Calculated properties

Task: estimate the DFT-LDA result for a Hg atom occupying an Al lattice site (Hg(Al)) in Ir7Al in #225 (1 in every 4 substituted).
Answer: density of states within about 0.4 eV of the Fermi level 0.826 states/eV per atom

Task: estimate the HISS result for Sc5ZrRu6 in #71.
Answer: density of states within about 0.4 eV of the Fermi level 0.457 states/eV per atom